LaNbO₄(110) grown on trigonal SiO₂(011̄1)
functional: r2SCAN+rVV10
shortest distance across: 1.58 Å

WP₂(010) grown on Cu₂CdSiTe₄(001)
functional: r2SCAN+rVV10
shortest distance across: 2.23 Å
interface dipole: 0.616 eV

Fm-3m Au(111) on I-42d AgGaTe2(101)
functional: r2SCAN+rVV10
shortest distance across: 2.74 Å
interface dipole: 0.678 eV

HfRu(111) grown on BaAgP(0001)
functional: r2SCAN+rVV10
shortest distance across: 2.44 Å
interface dipole: 2.79 eV

HfB₂(0001) grown on GeSb₂Te₄(0001)
functional: r2SCAN+rVV10
shortest distance across: 2.72 Å
interface dipole: 0.386 eV

NbPd₃(001) grown on Bi₂Se₃O₁₀(100)
functional: r2SCAN+rVV10
shortest distance across: 1.94 Å
interface dipole: -1.29 eV

Ag(100) grown on LaCuOSe(102)
functional: r2SCAN+rVV10
shortest distance across: 2.30 Å
interface dipole: 0.829 eV

Fddd TiSi2(111) on P42/mnm SnO2(110)
functional: r2SCAN+rVV10
shortest distance across: 1.72 Å
interface dipole: -1.43 eV

CoSi(111) grown on UN₂(111)
functional: r2SCAN+rVV10
shortest distance across: 1.82 Å
interface dipole: -0.0368 eV

TaB₂(0001) grown on Li₃N(101̄0)
functional: r2SCAN+rVV10
shortest distance across: 1.88 Å
interface dipole: 3.21 eV

Al(100) grown on RbCl(100)
functional: r2SCAN+rVV10
shortest distance across: 2.43 Å
interface dipole: 1.22 eV

NiSb₂(010) grown on Th₃N₄(011̄5)
functional: r2SCAN+rVV10
shortest distance across: 2.04 Å
interface dipole: 1.64 eV

AuZn(110) grown on ZnSiN₂(010)
functional: r2SCAN+rVV10
shortest distance across: 1.93 Å
interface dipole: -0.0690 eV

Ag(100) grown on CoCr₂O₄(100)
functional: r2SCAN+rVV10
shortest distance across: 2.23 Å
interface dipole: -0.735 eV

Sb(0001) grown on PdP₂O₆(210)
functional: r2SCAN+rVV10
shortest distance across: 2.64 Å
interface dipole: -3.10 eV

LaMg₂(110) grown on ZnTe(110)
functional: r2SCAN+rVV10
shortest distance across: 2.63 Å
interface dipole: -1.05 eV